Calculated properties

When an ordered monolayer of the carboxylic acid C7H6O2 (R-COOH → RCOO* + H*, R = phenyl, H* on a surface anion) on pristine (010) surface of β-Ga2O3 (2.91 molecules per square nanometre, with 2 in the computational cell) is calculated with rev-vdW-DF2, the mean number of bonds to the surface is 2 per molecule and the mean bond length from the molecule's O to the surface's Ga is 2.03 Å. We ran rev-vdW-DF2 on an ordered monolayer of the carboxylic acid C11H5F17O2 (R-COOH → RCOO* + ½ H2, R = 1H,1H,2H,2H-perfluorodecyl) on Mo(110) (clean surface) (3.58 molecules per square nanometre, with 1 in the computational cell) (remark: a carboxylate has bent over, and binds through its carbon too) and found that its mean number of bonds to the surface is 6 per molecule. When an ordered monolayer of the carboxylic acid C3H6O2 (R-COOH → RCOO* + H*, R = ethyl, H* on a surface anion) on bare (10-10)-oriented GaN surface (3.04 molecules per square nanometre, with 1 in the computational cell) is calculated with rev-vdW-DF2, the mean number of bonds to the surface is 2 per molecule and the mean bond length from the molecule's O to the surface's Ga is 1.99 Å. When an ordered monolayer of the carboxylic acid C12H24O3 (R-COOH → RCOO* + H*, R = 11-hydroxyundecyl, H* on a surface anion) on bare (111)-oriented Cu2O surface (4.84 molecules per square nanometre, with 3 in the computational cell) is calculated with rev-vdW-DF2 (remark: a non-stoichiometric surface may be more stable; not every molecule is bonded to the surface; protons moved, so the layer isn't quite the equation's product; includes a rearrangement of the surface), the mean number of bonds to the surface is 0.67 per molecule and the mean bond length from the molecule's O to the surface's Cu is 1.85 Å.